{"compound": "clean Ru(0001) surface after addition of 1.3 O/nm²", "system": "recoil ejection of RuO from the surface, kick along the outward normal to the group RuO as a whole with ligands that it shared with its neighbours, which has 9 Ru-Ru and 2 O-Ru bonds to the surface and whose Ru lies 1.09 Å below the highest atom, 0.76 nm² cell at 0 K", "method": "r2SCAN meta-GGA", "remark": "this method missed its lab check on differences between elements' cohesive energies", "unrelaxed removal energy of neutral RuO (all atoms fixed) [eV]": 9.95}
{"compound": "Br/Si(100) at a coverage of 3.4 nm⁻² (substrate initially bare with p(2×2) buckled dimers)", "system": "recoil ejection of Br from the surface, bromine at the very top of the slab, attached through 1 Br–Si bond, recoiling perpendicularly outward, 0 K, 1.18 nm² cell", "method": "PBEsol on r2SCAN geometries", "remark": "the same calculation in r2SCAN missed its lab check on differences between elements' cohesive energies", "frozen-geometry removal energy E_rem of neutral Br [eV]": 3.80}
{"compound": "clean Al(111) surface after addition of 10.9 F/nm²", "system": "recoil ejection of AlF from the surface, AlF recoiling as a unit along the outward normal, bound to the surface by 4 Al–F bonds, its Al initially 1.55 Å below the uppermost atom, 0.83 nm² supercell at 0 K", "method": "PBEsol on r2SCAN geometries", "remark": "the same calculation in r2SCAN missed its lab check on differences between elements' cohesive energies", "unrelaxed removal energy of neutral AlF (all atoms fixed) [eV]": 7.23}
{"compound": "bare β-Si3N4(10-10)", "system": "recoil ejection of Si from the surface, Si knocked outward at 0° to the surface normal, starting 0.08 Å below the highest atom, 3 Si-N bonds to the substrate, 1.32 nm² supercell at 0 K", "method": "RPBE on r2SCAN geometries", "remark": "not checked against measurements", "frozen-geometry removal energy E_rem of neutral Si [eV]": 12.27}
{"compound": "(1̄11) surface of monoclinic HfO₂, originally clean, then F-substituted (O replaced by 2 F, 10.7 per nm²)", "system": "recoil ejection of HfF2 from the surface, HfF₂ recoiling as a unit along the outward normal, bound to the surface by 4 Hf–F bonds, its Hf initially 1.63 Å below the uppermost atom, 1.31 nm² supercell at 0 K", "method": "RPBE on r2SCAN geometries", "remark": "not checked against measurements", "unrelaxed removal energy of neutral HfF₂ (all atoms fixed) [eV]": 13.45}
{"compound": "OH-bearing amorphous SiO₂ in reconstructed form, with HF added at 0.7 per nm²", "system": "recoil ejection of SiF(OH) from the surface, SiF(OH) recoiling as a unit along the outward normal, bound to the surface by 2 Si–O bonds, its Si initially 2.58 Å below the uppermost atom, 1.45 nm² supercell at 0 K", "method": "RPBE on r2SCAN geometries", "remark": "not checked against measurements; a learned potential made the glass", "unrelaxed removal energy of neutral SiF(OH) (all atoms fixed) [eV]": 9.63}
{"compound": "p(2×2)-reconstructed Ge(100) slab (initially adsorbate-free, tilted dimers) with HCl added at an areal density of 4.7 nm⁻²", "system": "recoil ejection of Cl from the surface, chlorine at the very top of the slab, attached through 1 Cl–Ge bond, recoiling perpendicularly outward, 0 K, 1.28 nm² cell", "method": "HSE06 on r2SCAN geometries", "remark": "the same calculation in r2SCAN missed its lab check on differences between elements' cohesive energies", "frozen-geometry removal energy E_rem of neutral Cl [eV]": 3.70}
{"compound": "clean Cu(111) surface after addition of 18.2 H/nm²", "system": "recoil ejection of CuH from the surface, outward-normal kick to the whole CuH group incl. shared ligands, 9 Cu-Cu, 2 Cu-H and 2 H-Cu bonds to the surface, Cu 0.85 Å below the highest atom, 0.66 nm² cell, 0 K", "method": "RPBE on r2SCAN geometries", "remark": "the same calculation in r2SCAN missed its lab check on differences between elements' cohesive energies", "unrelaxed removal energy of neutral CuH (all atoms fixed) [eV]": 3.36}
{"compound": "bare Pt(110) surface", "system": "recoil ejection of Pt from the surface, surface-normal outward recoil of the topmost Pt (7 Pt-Pt bonds to the surface), lateral cell 0.87 nm², 0 K", "method": "r2SCAN meta-GGA", "remark": "this method missed its lab check on differences between elements' cohesive energies; r2SCAN probably overstates the slab's magnetism", "frozen-geometry removal energy E_rem of neutral Pt [eV]": 6.08}
{"compound": "Ir(111), with a quarter layer of O in fcc hollows (2×2)", "system": "recoil ejection of O from the surface, outermost O atom with 3 O-Ir bonds to the surface, recoil along the outward surface normal, 1.02 nm² cell, 0 K", "method": "RPBE on r2SCAN geometries", "remark": "the same calculation in r2SCAN missed its lab check on differences between elements' cohesive energies", "frozen-geometry removal energy E_rem of neutral O [eV]": 4.39}
{"compound": "Si₀.₅Ge₀.₅(100)-(2 × 1) with singly H-capped dimer atoms and 19.6 × 10¹⁴ cm⁻² of added O", "system": "recoil ejection of SiO from the surface, kick along the outward normal to the group SiO as a whole with ligands that it shared with its neighbours, which has 2 Si-O, 1 Si-Ge and 1 O-Si bonds to the surface and whose Si lies 4.75 Å below the highest atom, 1.22 nm² cell at 0 K", "method": "RPBE on r2SCAN geometries", "remark": "not checked against measurements", "unrelaxed removal energy of neutral SiO (all atoms fixed) [eV]": 9.81}
{"compound": "bare anatase TiO2(101)", "system": "recoil ejection of O from the surface, outermost O atom with 2 O-Ti bonds to the surface, recoil along the outward surface normal, 1.16 nm² cell, 0 K", "method": "RPBE on r2SCAN geometries", "remark": "not checked against measurements", "frozen-geometry removal energy E_rem of neutral O [eV]": 8.06}
{"compound": "bare Cu2O(111)", "system": "recoil ejection of O from the surface, kick along the outward normal to the O atom, which has 4 O-Cu bonds to the surface and lies 1.14 Å below the highest atom, 1.24 nm² cell at 0 K", "method": "r2SCAN+rVV10 on r2SCAN geometries", "remark": "not checked against measurements", "frozen-geometry removal energy E_rem of neutral O [eV]": 6.83}
{"compound": "clean Mo(110) surface after addition of 3.6 S/nm²", "system": "recoil ejection of Mo from the surface, kick along the outward normal to Mo, 10 Mo-Mo and 1 Mo-S bonds to the surface, 1.68 Å below the highest atom, 0.84 nm² cell at 0 K", "method": "r2SCAN meta-GGA", "remark": "this method missed its lab check on differences between elements' cohesive energies", "frozen-geometry removal energy E_rem of neutral Mo [eV]": 7.43}
{"compound": "fluorinated MgO(111), with 13.1 bridging F per nm²", "system": "recoil ejection of O from the surface, O knocked outward at 0° to the surface normal, starting 2.18 Å below the highest atom, 6 O-Mg bonds to the substrate, 0.91 nm² supercell at 0 K", "method": "PBEsol on r2SCAN geometries", "remark": "not checked against measurements", "frozen-geometry removal energy E_rem of neutral O [eV]": 10.17}
{"compound": "fluorinated C-type In₂O₃(111) with 3.4 bridging F per nm²", "system": "recoil ejection of F from the surface, outermost F atom held by 2 F-In bonds to the surface, recoil direction 25° from the outward normal with random open azimuth, 1.78 nm² cell, 0 K", "method": "r2SCAN meta-GGA", "remark": "not checked against measurements", "frozen-geometry removal energy E_rem of neutral F [eV]": 5.19}
{"compound": "clean W(110) surface after addition of 21.2 H/nm²", "system": "recoil ejection of H from the surface, outermost H atom with 2 H-W bonds to the surface, recoil along the outward surface normal, 0.85 nm² cell, 0 K", "method": "r2SCAN meta-GGA", "remark": "this method missed its lab check on differences between elements' cohesive energies", "frozen-geometry removal energy E_rem of neutral H [eV]": 2.88}
{"compound": "initially bare TiN(100), then modified (N replaced by O: 8.4 per nm²)", "system": "recoil ejection of TiO from the surface, kick along the outward normal to the group TiO as a whole with ligands that it shared with its neighbours, which has 2 Ti-N, 2 Ti-O and 4 O-Ti bonds to the surface and whose Ti lies 0.36 Å below the highest atom, 0.71 nm² cell at 0 K", "method": "r2SCAN meta-GGA", "remark": "not checked against measurements", "unrelaxed removal energy of neutral TiO (all atoms fixed) [eV]": 10.75}
{"compound": "AlN(0001):NH₂(0.75 ML)+NH₃(0.25 ML) on top Al atoms", "system": "recoil ejection of Al(NH2) from the surface, Al(NH₂) recoiling as a unit along the outward normal, bound to the surface by 3 Al–N bonds, its Al initially 2.42 Å below the uppermost atom, 1.00 nm² supercell at 0 K", "method": "r2SCAN meta-GGA", "remark": "not checked against measurements", "unrelaxed removal energy of neutral Al(NH₂) (all atoms fixed) [eV]": 9.73}
{"compound": "monolayer MoS₂ with an areal density of 2.9 nm⁻² of F substituted on the S sublattice", "system": "recoil ejection of MoF from the surface, kick along the outward surface normal applied to MoF as a unit, bridging ligands included, 3 Mo-S, 2 Mo-F and 1 F-Mo surface bonds, Mo 1.51 Å beneath the topmost atom, 1.40 nm² supercell, T = 0 K", "method": "PBEsol on r2SCAN geometries", "remark": "not checked against measurements", "unrelaxed removal energy of neutral MoF (all atoms fixed) [eV]": 9.63}
{"compound": "clean amorphous InGaZnO₄ after addition of HBr at 1.7 nm⁻²", "system": "recoil ejection of Br from the surface, momentum imparted along the outward normal to Br lying 0.52 Å below the uppermost atom and held to the surface by 1 Br-Ga bond, 1.16 nm² surface cell at 0 K", "method": "RPBE on r2SCAN geometries", "remark": "not checked against measurements; a learned potential made the glass", "frozen-geometry removal energy E_rem of neutral Br [eV]": 3.45}
{"compound": "F-covered GaN(0001), θ = 0.75 per top Ga atom", "system": "recoil ejection of Ga from the surface, outward normal recoil of Ga (3 Ga-N, 2 Ga-F surface bonds, depth 1.78 Å below the top atom), cell area 1.05 nm², 0 K", "method": "r2SCAN meta-GGA", "remark": "not checked against measurements", "frozen-geometry removal energy E_rem of neutral Ga [eV]": 10.54}
{"compound": "reconstructed a-Al₂O₃ surface with OH, where F has displaced OH at 5.4 per square nanometre", "system": "recoil ejection of AlF from the surface, outward-normal kick to the whole AlF group, 2 Al-O and 2 Al-F bonds to the surface, Al 1.39 Å below the highest atom, 1.11 nm² cell, 0 K", "method": "r2SCAN meta-GGA", "remark": "not checked against measurements; a learned potential made the glass", "unrelaxed removal energy of neutral AlF (all atoms fixed) [eV]": 12.76}
{"compound": "initially bare wurtzite ZnO(10-10), then modified (O replaced by 2 F: 0.7 per nm²)", "system": "recoil ejection of Zn from the surface, kick along the outward normal to the Zn atom, which has 2 Zn-O and 2 Zn-F bonds to the surface and lies 1.36 Å below the highest atom, 1.34 nm² cell at 0 K", "method": "RPBE on r2SCAN geometries", "remark": "not checked against measurements", "frozen-geometry removal energy E_rem of neutral Zn [eV]": 5.64}